| crystal | space group | system | method | remark | phonon thermal conductivity normal to the c-axis at 300 K [W/(m·K)] | lattice thermal conductivity along the c axis at 300 K [W/(m·K)] |
|---|---|---|---|---|---|---|
| rhombohedral ZnInGaO4 | R3m | iron incorporated on the gallium sublattice (Fe_Ga), ordered supercell, q = 0, 5 unpaired spins, defect density 1e20 cm⁻³ | r²SCAN + T-matrix and Boltzmann transport | this method missed its lab check; leaves out scattering by the defect's spin or reorientation; the real, disordered material conducts heat much less well | 27.1 | 19.6 |